DFT results

- hexagonal close-packed Tm: LAK (remark: 4f moments left out) magnetic moment per atom 0.65 μ_B/atom; vs experiment: saturation moment per atom = 7.14 μB (extrapolated to 0 K)
- Fe4O5 (Cmcm, orthorhombic): r²SCAN site-resolved spin magnetic moment of Fe 3.68 μ_B, site-resolved spin magnetic moment of O 0.20 μ_B